Computed values

compound	space group	theory	result
tetragonal Ti2WIn	P4/mmm, no. 123	r²SCAN	average volume of titanium atoms by Bader partitioning 11.1 Å³; average volume of tungsten atoms by Bader partitioning 23.4 Å³; average volume of indium atoms by Bader partitioning 23.9 Å³
orthorhombic Ba4GaON3	Pbca, no. 61	HSE	calculated direct band gap 2.20 eV; calculated SOC-corrected band gap 2.16 eV
trigonal K2LiCrH6	P-3m1, no. 164	r²SCAN	m_e* (DOS) 2.2 m_e; N_c at room temperature 8.3e+19 cm⁻³; separation between the lowest conduction band and the next one of the same spin 0.18 eV; m*_DOS,h 43 m_e; valence band effective density of states N_v at room temperature 7.1e+21 cm⁻³; VB1–VB2 splitting in the spin channel of the VBM 0.00 eV
Na3Ca4(PO4)3(TeO3)	P63	r²SCAN	calculated band gap E_g 5.27 eV
tetragonal V2CrNi9	P4/mmm, no. 123	r²SCAN	site-projected magnetic moment of V 0.49 μ_B; site-projected magnetic moment of Cr 2.97 μ_B
La6AsSe3S2	C2/m	r²SCAN+rVV10	interband contribution to ε_2 at 3 eV 3.4; interband contribution to ε_2 at 5 eV 6.0
YAu3F12	R-3c	r²SCAN	band gap pressure coefficient 31.4 meV/GPa; calculated band-gap deformation potential dE_g/d ln V -1.41 eV; calculated volume deformation potential of the minimum direct band gap -1.41 eV; B 45.0 GPa
MgCu5	C2/m	r²SCAN	bare Drude plasma energy 8.12 eV; minimum Drude plasma frequency over polarization directions 7.72 eV; first (lowest) plasmon energy 10.43 eV; LSPR quality factor −ε′/ε″ (λ = 633 nm) 2.9; solar absorptance of an opaque sample 19 %; VLT (10 nm film) 48 %
rhombohedral Ba4SrTe5	R-3m, no. 166	r²SCAN+SOC	E_g (r2SCAN+SOC) 1.70 eV
MnInBr2Cl	P21/m	r²SCAN+U+rVV10	electron effective mass parallel to the layers 0.87 m_e; m_e* (DOS) 1.8 m_e; N_c at room temperature 6.2e+19 cm⁻³; separation between the lowest conduction band and the next one of the same spin 0.00 eV; effective mass of holes 6.4 m_e; in-plane hole effective mass m*_h,∥ 6.2 m_e
cubic Cd4Be3Si3O12Te	P-43n, no. 218	r²SCAN	tellurium 5s occupation number per atom 1.8; normalized first moment of the occupied Te 5s projected density of states about the VBM -9.62 eV; tellurium 5p occupation number per atom 5.0; normalized first moment of the occupied Te 5p projected density of states about the VBM -0.52 eV
monoclinic ZrSiAs2	Pm, no. 6	r²SCAN	Zr-4d N(E_F) per eV per Zr atom 0.021; Si-3p N(E_F) per eV per Si atom 0.009; As-4s N(E_F) per eV per As atom 0.001; As-4p N(E_F) per eV per As atom 0.009
tetragonal Sc4Co5Al	P4/mmm, no. 123	r²SCAN	normalized volume derivative of the magnetic moment, (V/M)(dM/dV) 2.09; B 107 GPa
HfNbPd	P4/nmm	r²SCAN	interband contribution to ε_2 at 3 eV 17; interband contribution to ε_2 at 5 eV 13
orthorhombic Zn3WN4	Pmn21, no. 31	r²SCAN	electron band mass 1.20 m_e
monoclinic C5H4Cl2Cu3N3	P21/m, no. 11	r²SCAN+rVV10	average volume of copper atoms by Bader partitioning 13.4 Å³; average volume of carbon atoms by Bader partitioning 9.7 Å³; average volume of nitrogen atoms by Bader partitioning 14.0 Å³; average volume of hydrogen atoms by Bader partitioning 5.7 Å³; average volume of chlorine atoms by Bader partitioning 26.2 Å³